DFT results

Within transition-state theory on HSE06-D3(BJ)//r2SCAN+rVV10, (dimethylamino)trimethylsilane adsorbed on α-cristobalite SiO2(101) with 4.9 Si-H per nm² (1.63 nm² cell) (remark: not checked against measurements) is found to have a base-10 logarithm of the rate constant for desorption of the intact molecule in s⁻¹ at 150 °C of 12.0 and a base-10 logarithm of the rate constant for desorption of the intact molecule in s⁻¹ at 250 °C of 13.0.